Calculated properties

polar orthorhombic ZrO$_{2}$, silver at an interstitial site ($\mathrm{Ag_{i}}$) by r2SCAN with HSE06 band edges (remark: a further charge may be stable; a lower state may be missing; the carriers may be the host's own) → highest stable charge state 3 e, lowest stable net charge -1 e
N on O's site with added H near the interface of amorphous SiO2 on amorphous InGaZnO4 (model 2), 1.5 Å into the amorphous InGaZnO4 from interface 1 by HSE06 hybrid DFT (remark: one site in one model; the passivant doesn't stay bonded at the defect; includes a wider rearrangement of the stack; an unsure charge correction; its depth differs with its charge; not checked against measurements) → E$_{bind}$ of H (isolated-atom reference, positive = stable against loss of the atom), same charge +2 with and without the atom 4.06 eV
Re$_{2}$Al in #139, at stoichiometry by PBEsol + transition-state theory with an assumed prefactor (remark: the same calculation in r2SCAN missed its lab check on diffusion in compounds; the path's top is no true saddle, so the barrier is a little low; a lower path may exist) → E$_{a}$ of Re net-transport diffusivity (not tracer) at 300 °C, ⊥ c 4.78 eV, log10 of the mass-transport (not tracer) diffusion coefficient of Re in cm²/s at 100 °C in the basal plane -65.2, log10 of the mass-transport (not tracer) diffusion coefficient of Re in cm²/s at 300 °C in the basal plane -42.6, log10 of the mass-transport (not tracer) diffusion coefficient of Re in cm²/s at 400 °C in the basal plane -36.4
self-trapped holes (a peroxide at charge +2) in amorphous In-Ga-Zn oxide (In:Ga:Zn = 1:3:2), on atoms within a few Å of an O site at the top of the valence band, originally bonded to Zn at 1.89 Å, Zn at 1.98 Å, In at 2.04 Å by HISS (remark: a learned potential made the glass; not checked against measurements, and a related check on crystals missed; one site in one model) → (+2/0) charge transition level below the CBM 2.26 eV, (+2/0) charge transition level above the VBM 1.42 eV
clean Si0.5Ge0.5(001)-2×1, strained to the lattice of Si (−2.0%), reaction BH3(g) → BH2* + H* (dissociative adsorption; BH2 goes to the Si atom and H to the Ge atom) at the two atoms of one dimer (bare Si and bare Ge), 2.36 nm² cell by rev-vdW-DF2//r2SCAN+rVV10 (remark: r2SCAN+rVV10 missed its lab check on barriers; one random arrangement of the alloy) → activation barrier relative to the adsorbed state 0.11 eV, ΔE$_{TS}$ with reactants at infinite separation as reference -1.44 eV, E$_{a}$,rev 0.08 eV
amorphous SiO2 with 4.1 OH per nm², bis(ethylcyclopentadienyl)ruthenium adsorbed on a full inhibitor layer of benzotriazole (bound by benzotriazole + OH* → C6H4N3* + H2O; 2.1 per nm²), 1.45 nm² cell by optB88-vdW//r2SCAN+rVV10 (remark: not checked against measurements; one patch of a glass that a learned potential made; the slab has a lower form) → molecular ΔE$_{ads}$ (negative for binding) -1.34 eV
single cadmium adatom on suspended monolayer ZrS$_{2}$ (1T polytype) without defects, at its adsorption site by r2SCAN+rVV10 (remark: this method missed its lab check) → distance from the sheet's mid-plane 3.64 Å
BiSbTe3 in P2/m, Zr on Bi's site, an ordered alloy by HSE06 hybrid DFT (remark: a further charge may be stable; this method missed its lab check) → highest stable charge state 1 e, lowest stable net charge 0.00 e
InGaZnO$_{4}$ (amorphous), Ga atom (bonded to 4 O; 3.84 Å from the defect) at an O vacancy holding one H (charge -1; as H on metal; the missing O was bonded to 3 In and 1 Zn; nearest metals Zn at 1.6 Å, In at 2.0 Å, In at 2.3 Å, In at 2.5 Å and Ga at 3.6 Å) by r2SCAN meta-GGA (remark: such values missed their lab check; a learned potential made the glass; metals trap two of the electrons, and in HSE06 such forms are almost never as stable as charge +1) → C_Q (e²qQ/h) of ⁷¹Ga 17.0 MHz, quadrupolar asymmetry 0.47
adlayer of acac on Al-terminated θ-CuAl2(001), 1.46 nm² cell, acac: acetylacetonate by r2SCAN+rVV10//rev-vdW-DF2 (remark: not checked against measurements; the surface itself rearranges; a forced packing, past saturation; may be too high, as it was run without spin) → coverage-dependent average formation energy per adsorbate, θ = 5.5 nm⁻², relative to CH$_{4}$, H$_{2}$O and H$_{2}$ in the gas phase 5.39 eV
gas-phase reaction MgCpI → MgCp + I by a collision-limit estimate on PBE0-D3(BJ) (remark: not checked against measurements) → upper bound on log10(k∞/s⁻¹) at 200 °C -20.8, upper bound on log10(k∞/s⁻¹) at 300 °C -14.3, upper bound on log10(k∞/s⁻¹) at 400 °C -9.7
Si-H cleavage reaction between the OH⁻ anion and SiGeSn in aqueous media (cluster model: Si(SiH$_{3}$)(SnH$_{3}$)(OH)-H), 1 M etchant, 3 more waters treated explicitly, associative channel by LC-ωPBE-D3(BJ)/SMD//B3LYP-D4 (remark: this method missed its lab check; the change with temperature is unreliable) → log10 of the per-bond transition state theory rate in s⁻¹ at 80 °C in 1 M etchant 3.8
bond scission of adsorbed CH$_{2}$CHCH$_{2}$ that gives CH$_{2}$CCH$_{2}$* and H* on iridium (211) by rev-vdW-DF2 (remark: this method missed its lab check) → reaction barrier measured from the adsorbed reactant 0.71 eV
wurtzite AlN with Y on 16.7% of the cation sites, with the dopants confined to every second basal plane, stress-free, Al40Y8N48 cell, single domain by r2SCAN+rVV10 (remark: not checked against measurements) → e$_{33}$ 1.59 C m⁻², e$_{31}$ -0.59 C m⁻², e$_{15}$ -0.42 C m⁻², e31,f -1.20 C m⁻²
cubic diamond (C), gallium at a substitutional site ($\mathrm{Ga_{C}}$), total magnetic moment 2 μB for q = +1 and 1 μB for q = 0 by HISS (remark: such values missed their lab check) → spectral width of the emission at T = 0 K (e⁻ capture, initial q = +1) 0.38 eV
Ir⁻ + SiH$_{3}$ channel in DEA to Ir(SiH$_{3}$) in the gas phase by PBE0-D3(BJ)//ωB97X-D3(BJ) (remark: not checked against measurements) → thermochemical threshold at 0 K 1.61 eV
Si$_{3}$Ge (space group P-4m2) with 12.5% of the Ge atoms replaced by B (1.5×10²¹ cm⁻³), long-range-ordered alloy, regularly spaced neutral dopants, constrained to the pristine r2SCAN cell, no SO coupling by LAK on r2SCAN geometries (remark: not checked against measurements) → impurity scattering potential for holes (rms matrix element times cell volume) at q = 0.81 Å⁻¹ and 0.34 eV from the valence band edge 25 eV Å³
Si(110), with one H on each top Si atom, reaction PCl3 → PCl2* + Cl* (opening one of the surface's Si-Si bonds), 1.25 nm² cell by HSE06-D3(BJ)//r2SCAN+rVV10 (remark: r2SCAN+rVV10 missed its lab check on barriers) → activation energy from the adsorbed state 2.44 eV, ΔE‡ relative to the separated reactants 2.03 eV
Ge-doped polar orthorhombic (Pca2_1) ZrO$_{2}$ with Ge on 6.25% of the cation sites and uncompensated vacancies on 1.56% of the O sites, stress-free, one SQS (Zr$_{30}$Ge$_{2}$O$_{63}$), homogeneous switching, polar layers become spacers and spacers become polar by DFT (PBEsol) (remark: not checked against measurements) → energy barrier for polarization reversal 32.2 meV per formula unit, total energy change on polarization reversal with the dopant configuration frozen 19.5 meV per formula unit, spontaneous polarization P$_{s}$ (half the switched charge along c) 45.1 μC/cm²
adsorbate-free NiO(100), top Ni atom (originally bonded to 5 O) carrying 1 acac (the surface has 1 H on its O atoms), cell area 1.38 nm² by r2SCAN+rVV10 → atoms-in-molecules (AIM) Bader charge of Ni 1.29 e, Σq_Bader over the ligands -0.76 e, displacement of the Ni atom toward the vacuum 0.11 Å, d$_{min}$(Ni–surface) 2.04 Å, no. of Ni-surface bonds left 4
H at the Ta-terminated Cu(111)/B1-TaN(111) coincidence interface, one solute atom per 0.72 nm², with TaN strained -2.3% and -2.3% to fit a 13:9 surface-cell match at 13.9° rotation by r2SCAN meta-GGA (remark: not checked against measurements; an idealized interface, with no sites tried inside the TaN; the partner has distorted; the conductor would break within itself first) → free surface segregation energy, bulk Cu interstitial site → Cu fracture surface (negative when surface-bound) -0.79 eV
the aqueous cleavage of the Si-O bond of Si(OH)2F-OSiH3 (a cluster model of SiO2) by HF2⁻, 3 further explicit waters, etchant at 1 mol/L, associative path by r2SCAN-D4/SMD//B3LYP-D4 (remark: this method missed its lab check; the change with temperature is unreliable) → log10 of the per-bond transition state theory rate in s⁻¹ at 80 °C in 1 M etchant 6.6
CoSi$_{2}$ in #225, fluorite-type structure, in uniaxial strain normal to (111), lateral lattice held by r2SCAN meta-GGA (remark: past the first instability in r2SCAN) → effective elastic modulus of the slowest sound wave at tensile strain ε = 27% 34.2 GPa, effective elastic modulus of the slowest sound wave at tensile strain ε = 30% 25.6 GPa
Cl-covered InP(110) at a coverage of 8.2 Cl atoms/nm², starting from the clean surface, removal of one surface atom as InCl3(g), cell area 1.47 nm² by r2SCAN+rVV10 (remark: not checked against measurements; a rebuilt layer, which a real surface needn't reach; an upper bound) → lowest removal energy found among the sites, with any ligands supplied by the surface 2.57 eV
the aqueous equilibrium [Al(H2O)6]³⁺ + P2O7⁴⁻ ⇌ [Al(HP2O7)(OH)(H2O)3]⁻ + 2 H2O, ligand, in any protonation state: pyrophosphate by LC-ωPBE-D3(BJ)/SMD//B3LYP-D4 with no outer waters (remark: the same calculation in ωB97M-V/SMD missed its lab check; the method's mean absolute error on like measurements is 8.8 log units) → log stability constant (log₁₀ K) at 25 °C 47.2
aqueous cleavage of the Si-O bond of Si(OH)3-OPO(OH)2 (a cluster model of phosphosilicate glass) by HF with H3O⁺, 3 extra explicit H2O, [preassociated etchant] = 1 M, associative mechanism by ωB97M-V/C-PCM//B3LYP-D4 (remark: this method missed its lab check; the change with temperature is unreliable) → base-10 logarithm of the per-bond Eyring rate in s⁻¹ at 80 °C and a pre-associated etchant concentration of 1 mol L⁻¹ 5.2
bcc Mo Σ7(321)[-111] symmetric tilt GB with Ta solute, 1.08 solute atoms/nm² by r2SCAN meta-GGA (remark: this method missed its lab check) → segregation energy at the most stable site, relative to the most stable site in bulk Mo (negative = bound) -0.16 eV
Li atom dissolved interstitially in amorphous Y$_{2}$Si$_{2}$O$_{7}$, q = +1 e, Fermi level in mid-gap, arithmetic mean over the global-minimum sites of the cells by PBEsol on r2SCAN geometries (remark: not checked against measurements; a learned potential made the glass; the glass settled further in some cells) → solution energy relative to bulk Li -2.10 eV, solution energy referenced to the isolated Li atom -3.78 eV
V_O in amorphous In-Ga-Zn-O (In:Ga:Zn = 3:2:1 at. ratio), 174-atom cell, configuration 6 by DD-PBE0 + transition-state theory with r2SCAN prefactors (remark: a learned potential made the glass; not checked against measurements) → log10 D$_{eff}$ [cm²/s] (T = 100 °C, E$_{F}$ = CBM, trapping at q = 0) -20.4, log10 D$_{eff}$ [cm²/s] (T = 200 °C, E$_{F}$ = CBM, trapping at q = 0) -16.0, log10 D$_{eff}$ [cm²/s] (T = 300 °C, E$_{F}$ = CBM, trapping at q = 0) -13.1, log10 D$_{eff}$ [cm²/s] (T = 400 °C, E$_{F}$ = CBM, trapping at q = 0) -11.0
an isolated pair of neutral Rb atoms, lowest electronic state found, relative to the separate atoms by scalar-relativistic r2SCAN (remark: not checked against measurements) → interaction energy at a separation of 2.2 Å 4.301 eV, interaction energy at a separation of 2.4 Å 2.385 eV, interaction energy at a separation of 2.6 Å 1.348 eV, interaction energy at a separation of 2.8 Å 0.757 eV, interaction energy at a separation of 3 Å 0.392 eV, interaction energy at a separation of 3.25 Å 0.098 eV
amorphous TiO$_{2}$ with 4.1 OH/nm², reaction Ru(tmm)(CO)3 → Ru(tmm)(CO)2* + CO (Ru(tmm)(CO)3 = tricarbonyl(trimethylenemethane)ruthenium) at a full inhibitor layer of 3-hexyne (bound by hexyne + H* → C6H11*; 2.7 per nm²), less one molecule per cell,, supercell area of 1.46 nm² by r2SCAN+rVV10 (remark: an unconfirmed saddle; one patch of a glass that a learned potential made) → atoms-in-molecules (AIM) charge of the reacting O atom at the transition state -1.09 e, atoms-in-molecules (AIM) charge of the reacting Ru atom at the transition state 0.89 e, atoms-in-molecules (AIM) charge of the reacting C atom at the transition state 1.15 e
SiI$_{2}$(ads) → SiI(ads) + I(ads) on Ni-terminated δ-Ni$_{2}$Si(100) (axes b < a < c) by RPBE//rev-vdW-DF2 (remark: the saddle has no imaginary mode on a rigid slab; the top lies below the separated reactants or products) → transition-state level on the energy profile, with the gas-phase reactant as zero -2.41 eV